Calculations on Tm2NiSiO6 (space group P21/c) with PBE yield an average volume per atom of 10.3 Å^3/atom. Calculations on Cs2Pb3S4 (space group C2/c, no. 15) with HSE06 yield a computed bandgap of 2.09 eV. Calculations on BaGaSb (space group Cmcm, no. 63) with PBE yield a volumetric mass density of 5.04 g/cc, a signed distance to the hull of all other phases (positive above) of 161 meV atom⁻¹, an energy of cohesion of 2.99 eV atom⁻¹ and a density of states at the Fermi energy of 0.44 per eV per atom. Calculations on MoRu2B (space group Cmcm, no. 63) with r²SCAN yield a volumetric mass density of 10.66 g/cc, an energy of cohesion of 6.32 eV atom⁻¹ and a density of states at the Fermi energy of 0.826 per eV per atom.